Computed values

[DFT (PBEsol)] ordered Ta0.25Nb0.75As0.5Sb0.5 in Cm, no. 8: calculated density = 9.380 g cm⁻³, average nearest-neighbour interatomic distance = 2.648 Å, lattice parameter a = 12.45 Å, b lattice parameter = 3.590 Å, c-axis length = 7.047 Å, β (conventional cell) = 106.4 degrees
[DFT (r2SCAN)] Tl2MnCrF7 in Imma, no. 74: magnetic moment = 0.7 μB per atom